DFT results

crystal & symmetry & system & method & remark & result \\
\hline
the asymmetric 105° grain boundary (3 -1 -4)/(-1 -5 4) in C54 TiSi2 & - & with a the shortest axis and c the longest & GGA-PBEsol & not checked against measurements & grain boundary energy (γ$_{gb}$) 1.55 J/m^2 \\
Li vacancy on Li-terminated L12 Al3Li(100) & - & surface atoms repositioned to the most stable arrangement identified in the cell of the ideal termination & GGA-PBEsol & not checked against measurements; its lowest form is Al vacancy plus Al on Li's site; this form of the face wouldn't be stable in equilibrium & effective formation energy for the stoichiometric composition of the bulk at 300 °C, relative to that bulk 0.28 eV \\
OH-terminated amorphous SiO$_2$ (4.1 OH nm⁻²) & - & C atom (in a molecule with no bond to the surface; bonded to 2 H and 2 C; one of 2 alike) of intact adsorbed BuNH2, surface coverage 0.69 nm⁻² & HSE06 ΔSCF on r2SCAN+rVV10 geometries & its lab check passed, but had no case like this; one small patch, and a learned potential made the glass; the surface is metastable, as it has a lower form & C 1s XPS binding energy referred to the vacuum level of the surface before adsorption and calibrated to a single measured peak 289.89 eV \\
free-standing Al$_2$O$_3$(010) (θ parent phase, C2/m, thickness of 10 cation layers) & - & bare slab, Miller indices for a 11.8 × 2.9 × 5.6 Å cell & r2SCAN+rVV10 & not checked against measurements & cation interlayer distance d_1,2, counted from the surface and averaged over the two sides of the slab 1.454 Å; cation interlayer distance d_2,3, counted from the surface and averaged over the two sides of the slab 1.452 Å; cation interlayer distance d_3,4, counted from the surface and averaged over the two sides of the slab 1.460 Å; cation interlayer distance d_4,5, counted from the surface and averaged over the two sides of the slab 1.450 Å; cation interlayer distance d_5,6, counted from the surface and averaged over the two sides of the slab 1.455 Å \\
CuAu-type In$_{0.5}$Ga$_{0.5}$As & - & antisite indium on the arsenic sublattice, total spin moment of 1 μB in the +1 charge state and 0 μB in the 0 charge state & HISS + one-dimensional multiphonon theory with HSE06 coupling & other routes probably dominate; such values missed their lab check badly, and real capture can be far faster & direct multiphonon-emission cross section for conduction-band electron capture at 300 K, q = +1 7.7e-18 cm² \\
gaseous AlF2Cl & - & name: chlorodifluoroaluminium & ωB97M-V//ωB97X-D3(BJ) & - & first vertical ionization energy 12.82 eV; adiabatic ionization energy (AIE) 12.20 eV \\
a single Au adatom on Ti(0001) & - & - & transition-state theory on RPBE with PBEsol's prefactor & the same calculation in r2SCAN+rVV10 missed its lab check on barriers; only a scale, as the barrier is under 3 kT & surface-diffusion hop rate per path, lowest-barrier direction, 250 °C 1.8e+11 s⁻¹; surface-diffusion hop rate per path, lowest-barrier direction, 400 °C 2.9e+11 s⁻¹ \\
3C-CSi & F$\bar{4}$3m, #216 & substitutional nitrogen impurity at the carbon site, charge state +1, free-carrier scattering neglected, defect concentration 1 × 10²⁰ cm⁻³, T = 300 K, RTA & PBEsol (partly with r2SCAN force constants) + T-matrix and Boltzmann transport & the same calculation in r2SCAN missed its lab check on dopants that give free carriers; the defect's scattering is probably a little low; the change in the bonds probably reaches beyond the atoms calculated & 50% accumulation frequency of the lattice thermal conductivity 5.2 THz; phonon mean free path at 50% cumulative thermal conductivity 610 nm \\
a-InGaZnO (In:Ga:Zn = 4:2:3) & - & O atom (bonded to 2 In and 1 Ga at 1.91 to 2.19 Å), quenched sample no. 6, free of defects & r2SCAN with semicore states & such values missed their lab check; a learned potential made the glass & ¹⁷O quadrupolar coupling constant C_Q 4.81 MHz \\
the aqueous cleavage of the Si-N bond of SiF3-NH2 (a cluster model of silicon nitride) by HF2⁻ & - & 3 further explicit waters, etchant at 1 mol/L, associative path & ωB97M-V/SMD//B3LYP-D4 & this method missed its lab check; no saddle was found, so a constrained structure stands in for it & activation free energy from the separated reactants to the first transition state (Si–F bond formation) at 25 °C 30.6 kJ mol⁻¹ \\
layered hexagonal phase of AlN with a scandium cation fraction of 41.7%, constrained to stay flat & - & epitaxially strained to the (0001) plane of the wurtzite phase at -1% biaxial strain, single Al$_{28}$Sc$_{20}$N$_{48}$ SQS & r2SCAN+rVV10 & not checked against measurements & unit-cell parameter a 3.275 Å; lattice constant c 4.530 Å \\
Ag & Fm$\bar{3}$m, #225 & freestanding 1.06-nm-diameter nanowire oriented along the [100] direction, periodic cell containing 21 atoms & RPBE on rescaled r2SCAN geometries & not checked against measurements & E − E$_{bulk}$ per atom at 0 K 0.295 eV/atom; excess energy per unit nominal surface area at 0 K 0.69 J/m^2 \\
Si0.5Ge0.5(100)-(2×1), with one H on each dimer atom & - & etch step (*Si)SiF3 + HF(g) → *SiH + SiF4(g) (HF breaking the last Si-Si back bond; once the site has reacted with 2 HF), at a site where one Si atom starts bonded to F at 1.58, F at 1.59, F at 1.59, Si at 2.33 Å, 1.22 nm² cell & ωB97M-V//r2SCAN+rVV10 with a CCSD(T) cluster correction & r2SCAN+rVV10 missed its lab check on barriers; one random arrangement of the alloy & activation energy E$_a$, referenced to the adsorbed state 1.87 eV; TS energy relative to separated reactants 1.59 eV; E$_{TS}$ − E$_{products}$(ads) 3.45 eV \\
hexagonal La$_2$O$_3$(0001) hydroxylated to 10.0 OH groups/nm² & - & C atom (in C2H5S; bonded to 3 H and C) of reacted EtSH (split into C2H5S (on La) and H (on O)), surface coverage 0.83 nm⁻² & r2SCAN ΔSCF on r2SCAN+rVV10 geometries & not checked against measurements; one of several forms of this termination; the surface is metastable, as it has a lower form; other products may be lower; a little less sure, as it converged slowly & C 1s binding energy shift relative to C bonded to 3 H and C in gas-phase ethanethiol -2.09 eV; final-state (screening) part of the C 1s shift (relative to C bonded to 3 H and C in gaseous EtSH) -1.27 eV \\
a-InGaZnO (In:Ga:Zn = 3:2:1) & - & O atom (bonded to 2 Ga and 2 Zn; 3.02 Å from the defect) at interstitial H (charge -1; as a hydroxyl; nearest metals Zn at 2.6 Å, Ga at 2.6 Å, In at 2.8 Å, Ga at 2.9 Å and Zn at 3.3 Å) & r²SCAN & such values missed their lab check; a learned potential made the glass; metals trap two of the electrons, and in HSE06 such forms are almost never as stable as charge +1; includes a lasting rearrangement of the glass & ¹⁷O quadrupolar coupling constant C_Q -3.14 MHz; EFG asymmetry parameter η 0.43 \\
HF$_2$⁻ attack on a Si(OH)$_3$-SnH$_3$ cluster representing SiGeSn with Si–Sn bond rupture in aqueous medium & - & associative attack at 1 molar etchant, with 3 more water molecules included explicitly & ωB97M-V/C-PCM//B3LYP-D4 & this method missed its lab check & ΔG‡ at 25 °C (maximum rise in G from the reactants or any prior minimum) 43.8 kJ mol⁻¹; log10(k$_{Eyring}$/s⁻¹) per bond at 25 °C with 1 mol/L etchant 5.1 \\
SiCl3I adsorbed on Si-terminated IrSi(011) (axes b < a < c) & - & - & optB88-vdW//rev-vdW-DF2 & the same calculation in rev-vdW-DF2 missed its lab check & binding energy to the surface (negative if bound) -0.70 eV; ΔE$_f$ [HCl(g)/SiH$_4$(g)/HI(g)/H$_2$(g) reference] -3.80 eV \\
the gas-phase dissociation MoO(OH)2 → Mo(OH)2 + O & - & - & B2GP-PLYP-D3(BJ)//ωB97X-D3(BJ) & not checked against measurements; a ground state's spin is unsure & D_0 6.90 eV \\
N in place of one Ti atom 2.2 Å below the TiN(100) surface & - & N displaced from the lattice site after relaxation & rev-vdW-DF2 & - & vertical position of N above the clean surface's outermost atoms -0.50 Å; N offset from the lattice site 1.70 Å; nearest N–N distance for the N atom 1.43 Å; Bader net atomic charge Q(N) -0.96 e; Δr$_{max}$ (host atoms) 0.93 Å \\
OZn & - & zinc monovacancy complexed with a substitutional magnesium impurity at the zinc site, charge +1, spin 3/2, about Cs symmetry, nucleus: O with 2 Zn at 1.91 Å and 1 Mg at 1.92 Å, 3.44 Å from the atom with the most spin & PBEsol on HSE06 geometries & - & a$_{iso}$(¹⁷O) -3.85 MHz; ¹⁷O axial hyperfine parameter b with A∥ = a + 2b -6.86 MHz; nuclear quadrupole coupling constant of ¹⁷O 2.62 MHz; local spin population from Voronoi analysis 0.178 electrons \\
cubic diamond (C) & - & hafnium on a lattice site, total spin moment of 1 μB in the +1 charge state and 0 μB in the 0 charge state & r²SCAN & such values missed their lab check & ΔE$_{rel}$ at q = +1, initial geometry q = 0 0.20 eV; Huang–Rhys S of the final charge state +1 after a vertical transition at the geometry of charge state 0 7.2; effective phonon energy ħΩ in charge state +1, along the +1/0 configuration coordinate 28 meV; ΔE$_{rel}$ at q = 0, initial geometry q = +1 0.29 eV; Huang–Rhys S of the final charge state 0 after a vertical transition at the geometry of charge state +1 9.1; effective phonon energy ħΩ in charge state 0, along the +1/0 configuration coordinate 32 meV \\
gas-phase dissociation In(CH2Ph)Cl2⁺ → In(CH2Ph)Cl + Cl⁺ & - & - & ωB97M-V//ωB97X-D3(BJ) & not checked against measurements & energy of dissociation at 0 K 8.56 eV \\
amorphous InGaZnO$_4$ (a-InGaZnO$_4$) & - & O atom (bonded to 2 In and 1 Zn at 1.92 to 2.11 Å), quenched sample no. 1, free of defects & LAK on r2SCAN geometries & such values missed their lab check; a learned potential made the glass & ¹⁷O quadrupolar coupling constant C_Q 3.03 MHz \\
CuAl2 & I4/mcm & Ru on Al's site & RPBE & not checked against measurements & ΔE$_f$ relative to the most stable Ru site (Cu-rich limit set by E$_f$ = 0 for a native defect) 0.56 eV; ΔE$_f$ relative to the most stable Ru site (Al-rich limit set by E$_f$ = 0 for a native defect) 1.69 eV; formation energy relative to the most stable Ru site, at the midpoint of the chemical potential range 1.13 eV \\